Compound & Functional & Smallest cell that fits Ni(111) within 2% [Å²] \\
\hline
pyrochlore iron(III) fluoride & r²SCAN+U & 47 \\